{"compound": "β-Ga₂O₃", "space_group": "C2/m, No. 12", "system": "oxygen-site carbon neighboring gallium-site titanium", "method": "DFT-HSE06", "remark": "the host may rearrange around C_O–Ti_Ga(+5); C_O–Ti_Ga(+5) may not be converged", "defect magnetic moment μ in the q = +5 state [μ_B]": 0}